Computed values

| crystal | case | method | remark | result |
|---|---|---|---|---|
| Ru(tmm)(CO)3 adsorbed on Ru(0001) precovered with 7.5 H per nm² | 1.59 nm² cell, tmm: trimethylenemethane | rev-vdW-DF2 | an adsorbed state may be short-lived | net Bader charge on the adsorbate -0.74 e; work function change on adsorption -0.31 eV; highest harmonic wavenumber of the adsorbate 3115 cm-1 |
| methanol adsorbed on clean Mo(110) | coverage 0.89 per nm², intact | r²SCAN+rVV10 | at best metastable, as a reacted form is lower in r2SCAN+rVV10 | net Bader charge on the adsorbate -0.02 e; work function change on adsorption -0.74 eV |